Computed values

crystal, space group, case, method, remark, result
monoclinic Rb₅KF₆, C2/m, -, PET-MAD-S 1.6+D3(BJ) (machine-learned potential), -, bulk modulus B0 34 GPa
K2PdCl6, Fm-3m, "O substituting for Cl, 1 in 24", HSEsol, -, calculated E_gap (HOMO-LUMO) 2.046 eV
hexagonal GaTi₂As₃(112̄0), P6̄m2, 7.2 Å film, PBE, -, average nearest-neighbor distance ⟨dNN⟩ 2.489 angstrom; slab thickness between the outermost nuclei 6.219 angstrom; shortest interatomic distance 2.395 angstrom
trigonal Pt₄TeS₃Se₄, P3, "neutral platinum-on-selenium antisite (Pt_{Se}) (site 2 of 2), 36-atom cell, from the pure elements", PBEsol, doubtful, formation enthalpy 1.00 eV
orthorhombic AlGaP₂(100), Pmn2₁, 5.8 Å film, PBE, -, VBM depth below vacuum 5.62 eV
δ′-NbN, P63/mmc, "(10-10) surface, 7.7 Å film", PBE, doubtful: it includes the strain energy of another functional's geometry, surface energy 2.28 J/m2
RbScO2, P63/mmc, "Pb substituting for Sc, under -4.5% of biaxial strain in the (0001) plane, 1 in 8", HSE06, -, calculated largest Eg near the Fermi energy 1.891 eV; calculated E_gap (HOMO-LUMO) 0.000 eV
tetragonal germanium oxide(100), -, 6.6 Å film, PET-OMat-S (machine-learned potential), -, surface energy 0.83 J/m2